DFT results

## Bi7Sb (space group Pm, #6), intermediate defect pair
r2SCAN meta-GGA results
shortest Sb–Sb distance: 4.512 Å

## In2Ga6Te2SbSe5 (space group Pm, #6), closely spaced dopants
PBE+D3(BJ) results
shortest Sb–Sb distance: 3.917 Å